Pt$_{5}$Sn$_{2}$ [P4/mmm, tetragonal]
functional: SCAN
remark: doubtful: it includes the strain energy of another functional's geometry
energy of formation: -0.40 eV/atom

fergusonite lutetium orthotantalate [C2/c, monoclinic], +0.5% (001) biaxial strain
functional: GGA-PBEsol
hole mass (harmonic mean over directions): 1.797 m_e
energy relative to the unstrained cell: 0.376 meV/atom
mean in-plane stress, positive in tension: 1.305 GPa